First-principles data

DFT (r2SCAN) predicts that a Ga atom (bonded to 4 O at 1.76 to 1.89 Å) in amorphous InGaZnO4 of low density (4.75 g/cm³) (defect-free, quenched sample 5) (remark: such values missed their lab check; a learned potential made the glass; the sign means little, as η is near 1) has a ⁷¹Ga quadrupole coupling constant (C_Q) of -26.2 MHz and an EFG asymmetry parameter η of 0.99.
r²SCAN on HSE06 geometries gives the Mo(Hf) defect in m-HfO2 (charge 0, spin 1, about C1 symmetry, nucleus: Mo with 7 O at 2.01 to 2.19 Å, part of the defect and with the most spin) (remark: not checked against measurements; the sign means little, as η is near 1) a CQ(⁹⁵Mo) of -3.81 MHz.
DFT (r2SCAN) predicts that one Cd interstitial in carbon-doped oxide (SiCOH) with one in four bridges being CH2 (mean over cells' lowest sites) (remark: not checked against measurements; the glass is a bond-switching model) has a trap level Et − Ev (+2/+1) of 0.99 eV and a trap level Et − Ev (+1/0) of 1.40 eV.
ωB97M-V//ωB97X-D3(BJ) predicts that I-atom loss on electron ionization of gaseous SiHBrI2 (products: SiHBrI⁺ + I + 2 e⁻) (remark: not checked against measurements) has a thermochemical threshold Eth(0 K) of 10.42 eV.
transition-state theory on CCSD(T)//PBE0-D3(BJ) gives the gas-phase reaction P(OiPr)3 → P(OH)(OiPr)2 + propene (remark: not checked against measurements) a lg(k∞/s⁻¹) at T = 200 °C of -13.4, a lg(k∞/s⁻¹) at T = 300 °C of -8.6 and a lg(k∞/s⁻¹) at T = 400 °C of -5.3.
PBEsol (partly with r²SCAN force constants) + T-matrix predicts that the Mo(Al) defect in 2H-AlN (charge +1, 2 unpaired electrons) (remark: not checked against measurements; the defect's scattering is probably a little low; a weak resonance can come from the cell's size; leaves out scattering by the defect's spin or reorientation) has a resonance frequency for phonon scattering of 3.0 THz.
rev-vdW-DF2//r²SCAN+rVV10 predicts that the reaction H(g) + Cl* → HCl(g) (abstraction by a radical) at a surface Si atom on Cl-terminated Si(111) (1.15 nm² cell) (remark: not checked against measurements) has an energy of adsorption before reaction, with negative values for bound states of -0.06 eV, a reaction energy after desorption of the gaseous product, relative to the separated reactants of -0.52 eV, an energy change from separated reactants to products still adsorbed on the surface of -0.78 eV and a desorption energy of the volatile product of 0.26 eV.
RPBE ΔSCF on r²SCAN+rVV10 geometries predicts that a Cl atom (bonded to Si; one of 4 alike) of intact adsorbed Si2Cl6 on clean Ru(0001) (coverage 0.99 per nm²) (remark: its lab check passed, but had no case like this; at best metastable, as a reacted form is lower; a charge-transfer final state, so the main line may lie higher) has a BE(Cl 2p3/2) relative to the Fermi edge with single-line experimental calibration of 200.34 eV.
r²SCAN+rVV10 gives the reaction O-H* + HfCl4 → O-HfCl3* + HCl (first ligand exchange) on hydroxylated monoclinic ZrO2(001), with 7.5 bridging OH per nm² (1.07 nm² cell) (remark: the saddle covers only a later part of the step) a ΔE_ZPE of the intrinsic activation barrier (adsorbed state → TS) of -0.12 eV and a zero-point vibrational contribution to the energy of the activated complex, relative to the separated reactants of -0.09 eV.
DFT (r2SCAN) gives an In atom (neighbours O at 2.07, 2.08, 2.18, 2.27 and 2.29 Å; nearest metal In at 3.12 Å; 4.51 Å from the defect) at an O vacancy (charge +1; the missing O was bonded to 3 In; nearest metals In at 2.0 Å, In at 2.1 Å, In at 2.5 Å, Zn at 3.4 Å and Ga at 3.5 Å) in amorphous mixed oxide of indium, gallium and zinc in the atomic proportions 2:3:1 (remark: a learned potential made the glass; this form is never the stable one in HSE06) a s-orbital spin population in the atom's PAW sphere of 0.005 electrons, a p contribution to the atom's net spin in its projector augmented-wave (PAW) sphere of 0.001 electrons and a d-projected spin population within the atomic PAW sphere of 0.001 electrons.
harmonic transition-state theory on RPBE//rev-vdW-DF2 gives bond scission in CH2CH* to give CH2* and CH* on ZrSi2(021) with Si termination (axis convention c < a < b) a base-10 logarithm of the forward reaction rate constant in s⁻¹ at 200 °C of 2.4, a base-10 logarithm of the forward reaction rate constant in s⁻¹ at 300 °C of 4.3, a base-10 logarithm of the forward reaction rate constant in s⁻¹ at 400 °C of 5.6 and a common logarithm of the rate constant of the back reaction in s⁻¹ per site, at 300 °C and unit coverages of 2.5.
hybrid DFT (HSE06) gives TaN(001)/a-HfO2/TaN(001) stack with an interstitial H (2.1 Å from the electrode's outer plane at interface 1, 8.0×10¹³ per cm²) (remark: one site in one model; not checked against measurements) a defect formation energy at the electrode Fermi level, referenced to H2 molecules of -0.53 eV.
r²SCAN+rVV10 gives one H2 molecule in glassy Ga2O3 (remark: not checked against measurements; a learned potential made the glass; for the intact gas, which may also react with the glass; in some cells a lower site may be missing) a dissolution energy at the most favourable site (referenced to the free gas, negative for binding, 5-cell median) of 0.06 eV and a dissolution energy at the most favorable site including zero-point energy (referenced to the free gas, negative for binding, median across 5 cells) of 0.19 eV.
PBE0-D3(BJ)//ωB97X-D3(BJ) predicts that the gas-phase ion-pair formation e⁻ + MoEtCl4 → MoEtCl3⁺ (rearranged) + Cl⁻ + e⁻ (remark: not checked against measurements) has a thermochemical threshold Eth(0 K) of 6.74 eV.
DLPNO-CCSD(T)/CBS//B3LYP-D4 plus ωB97M-V/SMD solvation gives aqueous silicon–hydrogen bond oxidation in the Si(SiH3)3–H cluster model of Si with ClO⁻ as the oxidant (3 further explicit waters, etchant at 1 mol/L, multistep oxidation) (remark: this method missed its lab check; the change with temperature is unreliable) a log₁₀(k_TST/s⁻¹) per bond (80 °C, [etchant] = 1 M) of -2.3.
HSE06 on r²SCAN geometries gives an In atom (bonded to 6 O at 2.05 to 2.42 Å) in amorphous indium zinc oxide with an atomic In:Zn ratio of 2:1 (defect-free, quenched sample 1) (remark: such values missed their lab check, which had only other elements; a learned potential made the glass) a ¹¹⁵In NMR quadrupolar coupling parameter C_Q of -345 MHz.